Computed values

| Compound | Symmetry | Theory | Result |
|---|---|---|---|
| orthorhombic Ga2CuIr | No. 67 | DFT (r2SCAN) | electron occupation of the 5d subshell per iridium atom 8.1; band center ε_5d − EF of occupied Ir states -3.67 eV; electron occupation of the 3d subshell per copper atom 9.7; band center ε_3d − EF of occupied Cu states -3.87 eV; electron occupation of the 4s subshell per gallium atom 1.1; band center ε_4s − EF of occupied Ga states -8.04 eV |
| orthorhombic AlCa11P9 | No. 45 | DFT (r2SCAN) | average partial charge on calcium by Bader partitioning 1.41 e; average partial charge on aluminum by Bader partitioning 2.01 e; average partial charge on phosphorus by Bader partitioning -1.94 e |